With r²SCAN, we obtain for the tetragonal SrZn₃Te₄ (103) surface [I4̄2m] a surface energy per unit area of 0.27 J m-2.

Calculations on the monoclinic NiPd₃Si₄ (011) surface [Pm] (spin-unpolarized) with r²SCAN yield a surface energy per unit area of 1.29 J m-2.

Calculations on the orthorhombic TaWMoAl (100) surface [Pmmm] with r²SCAN yield a surface energy per unit area of 2.86 J m-2.

Calculations on the tetragonal Li₄ZnGa₂SnO₈ (001) surface [P4₃2₁2] with r²SCAN+rVV10 yield a surface energy per unit area of 1.10 J m-2.

Calculations on the monoclinic Co₁₀Ni₂BP₁₁ (301) surface [Pm] (spin-unpolarized) with PBEsol yield a surface energy per unit area of 1.59 J m-2.

Calculations on the (10-1) surface of NaAgAl2(CO3)2(OH)4 [C2/m] with r²SCAN yield a surface energy per unit area of 0.41 J m-2.

With r²SCAN+rVV10, we obtain for the zincblende ScP (110) surface a surface energy per unit area of 1.06 J m-2.

With r²SCAN, we obtain for the orthorhombic ordered In₀.₅Al₀.₅N (320) surface [Pna2₁] a surface energy per unit area of 1.93 J m-2.